Simulation summary

formula & space group & functional & result \\
\hline
BaSrTiS$_{4}$ & P2$_{1}$/m, no. 11 & r2SCAN+rVV10 & elastic stiffness C11 63.5 GPa; elastic stiffness C12 18.0 GPa; elastic stiffness C13 33.5 GPa; elastic stiffness C22 57.3 GPa; elastic stiffness C23 20.2 GPa; elastic stiffness C33 84.2 GPa \\
Sr$_{2}$CoN$_{2}$ & I4/mmm, no. 139 & DFT-r2SCAN & elastic stiffness C11 120 GPa; elastic stiffness C12 46.1 GPa; elastic stiffness C13 44.7 GPa; elastic stiffness C33 183 GPa; elastic stiffness C44 32.8 GPa; elastic stiffness C66 54.5 GPa \\
Cr$_{2}$GeN & R-3m, no. 166 & DFT-r2SCAN & elastic stiffness C11 223 GPa; elastic stiffness C12 87.0 GPa; elastic stiffness C13 86.3 GPa; elastic stiffness C33 266 GPa; elastic stiffness C44 77.4 GPa; elastic stiffness C14 2.0 GPa \\
Ba$_{3}$Au$_{4}$ & Immm, no. 71 & DFT-r2SCAN & elastic stiffness C11 55.4 GPa; elastic stiffness C12 30.3 GPa; elastic stiffness C13 22.6 GPa; elastic stiffness C22 60.2 GPa; elastic stiffness C23 29.7 GPa; elastic stiffness C33 60.0 GPa \\